crystal  symmetry  case  functional  remark  result
eta2-CuAl  -  -  r²SCAN  not checked against measurements  square of the intraband plasma energy, xx component along the a axis 37.5 eV²; squared Drude plasma energy, yy, along b 52.5 eV²; square of the intraband plasma energy, zz component 49.4 eV²
amorphous SiO2 surface bearing 4.1 OH groups per nm²  -  MoCl5 adsorbed on a full inhibitor layer of 2,2,6,6-tetramethyl-3,5-heptanedione (enol) (bound by Hthd + OH* → C11H19O2* + H2O; 1.4 per nm²), less one molecule per cell,, 1.45 nm² cell  transition-state theory on optB88-vdW//r2SCAN+rVV10  not checked against measurements; one patch of a glass that a learned potential made; the slab has a lower form; with estimated vibrations  E_a(molecular desorption, 400 °C) in the Arrhenius rate law 1.29 eV; log10(k_des/s⁻¹) for molecular desorption at 250 °C 5.1; log10(k_des/s⁻¹) for molecular desorption at 400 °C 7.9; log10(k_des/s⁻¹) for molecular desorption at 550 °C 9.7
adsorbate-free α-Al2O3(0001)  -  ordered monolayer of the phosphonic acid C12H27O3P (R-PO(OH)2 → RPO3H* + H*, R = dodecyl, H* on a surface anion), 5.11 molecules per nm², 1 per cell  r2SCAN+rVV10 on rev-vdW-DF2 geometries  not checked against measurements; protons moved, so the layer isn't quite the equation's product; includes a rearrangement of the surface  average reaction energy per adsorbate (uncoated surface and gas as reference, negative = favourable) -4.62 eV
substrate-free ZrO2 film 6 cation layers thick, cut parallel to the (001) plane of the tetragonal P42/nmc crystal  -  indexed on a 3.6 × 3.6 × 5.2 Å cell, with 1 H2O taken up on each face per 26 Å² cell  r2SCAN on r2SCAN+rVV10 geometries  not checked against measurements; the film left that phase as it relaxed, and what it became depends on the search  surface excess energy per unit area relative to the parent crystal and gaseous H2O at 0 K, averaged over both sides 0.261 J/m2; energy with respect to the bulk monoclinic (P21/c) phase and isolated H2O at 0 K 150.0 meV per cation
aqueous cleavage of the Si-O bond of Si(OH)2-O in the ring Si(OH)2O(SiH2O)4 (a cluster model of SiO2) by water  -  3 further explicit waters, in pure water, associative path  r2SCAN-D4/SMD//B3LYP-D4  this method missed its lab check; the change with temperature is unreliable  log10 of the reaction rate per bond in 1/s from the Eyring equation for pure water at 80 °C 1.0; log10 of the reaction rate per bond in 1/s from the Eyring equation for pure water at 160 °C 1.3
substitutional F at the O site in a-InGaZnO with In:Ga:Zn = 3:1:1  -  at an O site originally bonded to Zn at 1.96 Å, Zn at 2.06 Å, In at 2.08 Å, Zn at 2.14 Å  DD-PBE0  a learned potential made the glass; not checked against measurements; one site in one model; the ion has left its site, so it's more like an interstitial near a neutral vacancy  (+1/-1) defect level below the bottom of the conduction band -0.51 eV
gaseous Si(NEtMe)(OMe)3  -  name: (ethylmethylamino)trimethoxysilane  ωB97M-V without VV10//ωB97X-D3(BJ)  -  net dipole moment 0.87 D
the reaction MoCl* → Mo* + Cl* on Mo(110) precovered with 6.2 I per nm²  -  1.12 nm² cell  harmonic transition-state theory on RPBE//rev-vdW-DF2  the barrier may be too high, as the path starts above the reactants' lowest state  log10 k_fwd (s⁻¹) at 200 °C 3.2; log10 k_fwd (s⁻¹) at 300 °C 4.8; log10 k_fwd (s⁻¹) at 400 °C 5.8; log10 of the reverse rate constant in s⁻¹ at 300 °C, per site at unit coverages 4.6
W(100) without adsorbates  -  one impact of a neutral 8 eV He atom, incident along the normal, on a line that passes 1.19 Å from W at the top and 1.11 Å from W 1.5 Å below the top, slab at 0 K, depths below the host's highest atom, negative above it  r2SCAN molecular dynamics  one trajectory, not a mean  ΔE_pot(t = 24 fs) 4.05 eV; ΔE_pot(t = 33.9 fs) 3.48 eV; ΔE_pot(t = 46.2 fs) 1.00 eV; ΔE_pot(t = 56.7 fs) 0.28 eV; ΔE_pot(t = 63.5 fs) 0.27 eV; ΔE_pot(t = 108.7 fs) 0.29 eV
H-covered Si(001)-2×1  -  reaction H* + H* → H2(g) (recombinative desorption) at facing atoms of two dimer rows (Ge-H and Ge-H), 2.36 nm² cell  r2SCAN+rVV10  this method missed its lab check on barriers; the path was followed in a higher electronic state  activation energy barrier (E_a) 2.06 eV; activation energy of the reverse reaction starting from the adsorbed products 0.33 eV
amorphous InGaZnO4 (cooled at 270 K/ps)  -  O atom (bonded to 2 In and 1 Ga; to 2 In, 1 Ga and 1 Zn without the defect; 3.46 Å from the defect) at interstitial H (charge +1; as a hydroxyl; nearest metals Zn at 2.6 Å, Zn at 2.6 Å, Zn at 2.7 Å, In at 2.9 Å and Ga at 3.1 Å)  r²SCAN  not checked against measurements; a learned potential made the glass; without the cell's charged background, about 0.2 eV higher per unit of positive charge; with the core hole its sign may differ  initial-state ΔBE(O 1s) vs. the O mean in the defect-free film -0.28 eV; initial-state ΔBE(O 1s) vs. the same atom without the defect -0.21 eV
CuAl2  I4/mcm, No. 140  unsupported 2.26-nm-thick nanosheet with (110) faces, made, 21 atomic layers, both faces Al-terminated and cut 1.35 Å above the next Al layer  r²SCAN  not checked against measurements  energy per atom relative to the bulk crystal at 0 K (excess atoms referenced to Al metal) 0.089 eV atom⁻¹; 0 K surface excess energy per nominal area with a metallic Al reservoir for off-stoichiometric atoms 1.13 J/m2
bare Ru(0001)  -  N atom (bonded to 2 C and Si, and to Ru of the surface) of intact adsorbed SiMe3(NMe2), coverage 0.99 per nm²  r2SCAN on r2SCAN+rVV10 geometries  -  ground-state q_Bader(N) -1.41 e; net Bader charge of the core-ionized nitrogen atom, core-hole charge included -1.30 e; ΔN_Bader of the adsorbate (core-hole state minus ground state, overestimates charge transfer) 0.45
wurtzite GaN  -  Bi at the Ga position  HSE06  a further charge may be stable  upper limit of the stable charge-state range 2 e; lowest value of q among the stable charge states 0.00 e
amorphous InGaZnO_x (In/Ga/Zn molar ratio 5/1/3)  -  In atom (bonded to 5 O and 1 H; to 6 O without the defect; 1.97 Å from the defect) at interstitial H (charge -1; as H on metal; nearest metals Zn at 1.7 Å, In at 2.0 Å, In at 3.0 Å, Zn at 3.1 Å and In at 3.5 Å)  r²SCAN  not checked against measurements; a learned potential made the glass; usually not the lowest form at this charge; without the cell's charged background, about 0.2 eV higher per unit of positive charge; with the core hole its sign may differ  initial-state ΔBE(In 1s) vs. the In mean in the defect-free film 0.08 eV; initial-state ΔBE(In 1s) vs. the same atom without the defect 0.10 eV
V_Ga near the interface of pseudomorphic Al0.5Ga0.5N on GaN(0001)  -  6.0 Å into the Al0.5Ga0.5N from interface 2, the N face, (000-1), of GaN against Al0.5Ga0.5N, at a site bonded to 4 N, Fermi level at the VBM of GaN, against α-Ga  HSE06  one site in one model; a nearby site is lower; a lower state of another sort isn't counted; a hybrid's energy for a metal is a doubtful reference; not checked against measurements  E_f (q = -3) 12.53 eV